Simulation summary

| crystal | case | functional | remark | net Ir growth per cycle (100 °C) [atoms/nm²] |
|---|---|---|---|---|
| (EtCp)Ir(CO)₂-based thermal Ir ALD on the Ir(111) substrate with CH3CH2OH as counter-reactant | doses: 10 Pa for 2 s then 100 Pa for 10 s, with 5 s purges | a mean-field microkinetic model on rev-vdW-DF2 (worse than guessing on published processes) | this model missed its lab check; the precursor already loosens a ligand as it lands; the model has no sink for the precursor's carbon, so any that stays limits growth; no growth of Ir, with solid C favoured; that may be false, as this functional puts deposition too far uphill | 0.00 |